According to r²SCAN, ZrNb₃S₅Te₃ (space group P3m1) has a DOS near EF (about ±0.4 eV) of 0.566 states/eV per atom.
According to MS1, PdPtAg10 (space group C2/m) has a DOS near EF (about ±0.4 eV) of 0.271 states/eV per atom and a mixing energy relative to PdAg₅ and PtAg₅ in the Cmmm structure of -2.545 meV atom⁻¹.
At the r2SCAN+rVV10 level, ordered Ba₀.₅Sr₀.₅PtGe₃ (space group Amm2) shows a DOS near EF (about ±0.4 eV) of 0.317 states/eV per atom.
At the GGA-PBEsol level, CoFeTiSi (space group I-4m2) shows a DOS near EF (about ±0.4 eV) of 0.561 states/eV per atom, a spin polarization ratio near the Fermi energy of 61.12 % and a maximum local spin moment of 0.584 Bohr magnetons.
According to rev-vdW-DF2, Pd₂CaAs₂P₂ (space group Immm) has a DOS near EF (about ±0.4 eV) of 0.280 states/eV per atom and a maximum zone-centre vibrational frequency of the computational cell of 415.5 cm-1.
According to HSE, TiSi (space group P2₁/m) has a DOS near EF (about ±0.4 eV) of 0.321 states/eV per atom.
At the r²SCAN level, VW₃Hf₂C₆ (space group P3m1) shows a DOS near EF (about ±0.4 eV) of 0.385 states/eV per atom.
According to vdW-DF3-opt2, Au10InSn (space group C2/m) has a DOS near EF (about ±0.4 eV) of 0.310 states/eV per atom.
At the rVV10 level, NbO₂ (space group Pa-3) shows a DOS near EF (about ±0.4 eV) of 0.906 states/eV per atom.
According to HSE, Ta₃Te₄ (space group P6₃/m) has a DOS near EF (about ±0.4 eV) of 0.278 states/eV per atom.
According to r²SCAN, RuFe₂Nb₉ (space group C2/m) ((001) in-plane biaxial strain of -1%) has a DOS near EF (about ±0.4 eV) of 0.681 states/eV per atom, a strain energy per atom of 3.210 meV atom⁻¹ and a ⟨σ∥⟩ (tension positive) of -3.171 GPa.
At the r²SCAN level, TaNbMn (space group Ima2) shows a DOS near EF (about ±0.4 eV) of 1.059 states/eV per atom, a maximum zone-centre vibrational frequency of the computational cell of 305.7 cm-1 and a mixing energy relative to Nb₂Mn and Ta₂Mn in the I4/mcm structure of 69.98 meV atom⁻¹.
According to HSE, Al₆Pt₄RhRu (space group I4/mmm) has a DOS near EF (about ±0.4 eV) of 0.206 states/eV per atom.
At the r²SCAN level, ZnRh₂Hf (space group Immm) shows a DOS near EF (about ±0.4 eV) of 0.246 states/eV per atom.
At the HSE level, NbPt3S8 (space group P-3m1) (on the lattice of NbSn3S8) shows a DOS near EF (about ±0.4 eV) of 0.275 states/eV per atom.
According to r²SCAN, GaB₂ (space group P6/mmm) has a DOS near EF (about ±0.4 eV) of 0.152 states/eV per atom and a maximum zone-centre vibrational frequency of the computational cell of 893.6 cm-1.